First-principles data

crystal	case	theory	remark	mean net atomic charge of Nb from Bader analysis [e]	mean net atomic charge of Ni from Bader analysis [e]
amorphous-phase Ni$_{60}$Nb$_{40}$	spin-unpolarized	r2SCAN	a learned potential made the glass	0.94	-0.62